{"compound": "Pt8Al", "system": "(100) film, about 8 Å thick ({110} on the underlying cubic axes)", "method": "r²SCAN", "electronic DOS in a window of about ±0.2 eV centered on the Fermi energy [states/eV per atom]": 1.130}
{"compound": "SrAu3", "space_group": "R-3m", "system": "(11-20) surface, 4.7 Å film", "method": "vdW-DF3-opt1", "electronic DOS in a window of about ±0.2 eV centered on the Fermi energy [states/eV per atom]": 0.291}
{"compound": "FeNi2Pt", "space_group": "I4/mmm, No. 139", "method": "GGA-PBEsol", "electronic DOS in a window of about ±0.2 eV centered on the Fermi energy [states/eV per atom]": 1.045, "average Fermi velocity [10⁵ m/s]": 2.395, "spin polarization near EF [%]": -62.28, "Hill shear modulus [GPa]": 95.68, "VRH-averaged elastic modulus E [GPa]": 252.3, "elastic modulus C11 [GPa]": 309.0}
{"compound": "IrLaP2Ru", "space_group": "P4/nmm, No. 129", "system": "(100) slab, 8.4 Å film", "method": "GGA-PBEsol", "electronic DOS in a window of about ±0.2 eV centered on the Fermi energy [states/eV per atom]": 0.577}
{"compound": "Fe8Ir", "space_group": "I4/mmm, No. 139", "method": "r²SCAN", "electronic DOS in a window of about ±0.2 eV centered on the Fermi energy [states/eV per atom]": 0.628, "spin polarization near EF [%]": -48.11, "largest atomic spin magnetic moment [μ_B]": 2.882}
{"compound": "Fe2Pt2Ni5", "system": "(100) film, about 12 Å thick (on the ordered crystal's own axes)", "method": "BEEF-vdW", "electronic DOS in a window of about ±0.2 eV centered on the Fermi energy [states/eV per atom]": 1.097, "spin polarization near EF [%]": -71.42, "largest atomic spin magnetic moment [μ_B]": 2.794}
{"compound": "Ga2In3Sn2", "space_group": "C2/m, No. 12", "system": "(110) slab, 9.1 Å film", "method": "GGA-PBEsol", "electronic DOS in a window of about ±0.2 eV centered on the Fermi energy [states/eV per atom]": 0.411}
{"compound": "AlCNbZr", "space_group": "P-6m2, No. 187", "system": "(11-20) slab, 7.9 Å film", "method": "GGA-PBEsol", "electronic DOS in a window of about ±0.2 eV centered on the Fermi energy [states/eV per atom]": 0.567}
{"compound": "AlTi2", "space_group": "P63/mmc, No. 194", "system": "(10-10) slab, 15.6 Å film", "method": "HSE12s", "electronic DOS in a window of about ±0.2 eV centered on the Fermi energy [states/eV per atom]": 0.828}
{"compound": "Nb4Ti4Zn", "space_group": "I4/mmm, No. 139", "method": "r²SCAN+rVV10", "electronic DOS in a window of about ±0.2 eV centered on the Fermi energy [states/eV per atom]": 1.198}
{"compound": "RhAu2Zn3", "space_group": "P4/mmm", "system": "(110) surface, 8.6 Å film", "method": "GGA-PBEsol", "remark": "doubtful", "electronic DOS in a window of about ±0.2 eV centered on the Fermi energy [states/eV per atom]": 0.373}
{"compound": "GeIrLa", "space_group": "P63/mmc, No. 194", "system": "(11-20) slab, 8.5 Å film", "method": "r²SCAN", "electronic DOS in a window of about ±0.2 eV centered on the Fermi energy [states/eV per atom]": 0.553}
{"compound": "AlAu2", "system": "(110) film, about 10 Å thick, with Hg for the outermost Au", "method": "HSE12s", "remark": "doubtful", "electronic DOS in a window of about ±0.2 eV centered on the Fermi energy [states/eV per atom]": 0.218}
{"compound": "Y2PdAuAl4", "space_group": "Amm2", "system": "(010) surface, 8.7 Å film", "method": "r²SCAN", "electronic DOS in a window of about ±0.2 eV centered on the Fermi energy [states/eV per atom]": 0.473}
{"compound": "As2Mg2Y", "space_group": "P-3m1, No. 164", "system": "(11-20) slab, 10.7 Å film", "method": "BEEF-vdW", "electronic DOS in a window of about ±0.2 eV centered on the Fermi energy [states/eV per atom]": 0.473}
{"compound": "Nb4InTe4Se4", "space_group": "F-43m", "system": "(001) surface, 16.5 Å film", "method": "BEEF-vdW", "electronic DOS in a window of about ±0.2 eV centered on the Fermi energy [states/eV per atom]": 0.525}